DFT results

compound	system	method	remark	transition-state energy (relative to the separated reactants) [eV]
a-Al2O3 with a surface OH coverage of 7.2 per nm²	reaction [C6H5O]* + MoCl5 → Cl* + [C6H5O]MoCl4 at a full inhibitor layer of phenol (bound by phenol + OH* → C6H5O* + H2O; 3.6 per nm²), 1.11 nm² surface unit cell	optB88-vdW//r²SCAN+rVV10	not checked against measurements; from a constrained structure, not a true saddle; one patch of a glass that a learned potential made; the constraint may raise the top; the products lie above the transition state; the slab has a lower form	0.02